Calculated properties

| formula | symmetry | theory | result |
|---|---|---|---|
| Ti6NiS2 | P-62m, no. 189 | r²SCAN | Drude plasma frequency 2.75 eV; root-mean-square Fermi velocity 3.02 ×10⁵ m/s; ρ_0λ product 20.4 ×10⁻¹⁶ Ω m²; minimum plasma frequency 1.32 eV; ω_p,max 4.39 eV; electrical resistivity times electron mean free path (ρ·λ) for transport along the best axis 8.19 ×10⁻¹⁶ Ω m² |
| Heusler Co2NbAl | - | r²SCAN | cobalt 3d occupation number per atom 7.8; Co 3d-band center vs. E_F (occupied states) -2.20 eV; niobium 4d occupation number per atom 4.4; Nb 4d-band center vs. E_F (occupied states) -3.01 eV; aluminum 3p occupation number per atom 2.5; Al 3p-band center vs. E_F (occupied states) -3.41 eV |
| Mg3Ag4Ga | I4/mmm, no. 139 | r²SCAN | shear modulus G 30.3 GPa; Young's modulus 80.4 GPa; Poisson's ratio (μ) 0.33; density ρ 6.81 g/cm3; bulk modulus 76.9 GPa; A^U 3.2 |
| La2YSi2 | P4/mbm | r²SCAN | L* (CIELAB colour) 77; CIELAB red-green coordinate a* 0.00; b* value 0.00; CIELAB chroma 0.00 |
| Rb2NaPaTe4 | P2/m, no. 10 | r2SCAN+rVV10 | average QTAIM charge of Rb 0.78 e; average QTAIM charge of Na 0.85 e; average QTAIM charge of Pa 1.94 e; average QTAIM charge of Te -1.09 e |
| NiCu3Ga | Cmcm, no. 63 | r²SCAN | atomic volume 12 Å3/atom |
| Rb3H2I3 | P-1, no. 2 | r2SCAN+rVV10 shifted to the HSE06 gap | long-wavelength refractive index 1.74; ε_∞ 3.04; refractive index n (λ = 589 nm) 1.78; birefringence in the long-wavelength limit 0.032; optical anisotropy Δn (589 nm) 0.035; Abbe number (ν_d) 26 |
| NaLi2In6 | Immm, no. 71 | r²SCAN | In–In nearest-neighbor distance 2.86 Å; Li–In nearest-neighbor distance 3.00 Å; Na–In nearest-neighbor distance 3.30 Å |
| Sr2NiPt4Ga3 | P-4m2, no. 115 | r²SCAN | ρλ figure of merit along the worst transport axis 29.8 ×10⁻¹⁶ Ω m²; current spin polarisation P 33 % |
| Na3Mn2Cl8 | C2/m, no. 12 | HSE | largest sphere-integrated Mn moment magnitude 4.15 μB |
| NiAuO2 | R-3m, no. 166 | r2SCAN+U | partial DOS of Ni 3d states at E_F per eV and Ni atom 0.38; partial DOS of Au 5d states at E_F per eV and Au atom 0.60; partial DOS of O 2p states at E_F per eV and O atom 0.50 |
| tin ditelluride (SnTe2) | I-42d, no. 122 | r2SCAN+rVV10 | calculated direct gap E_g,dir with spin-orbit coupling included 0.71 eV |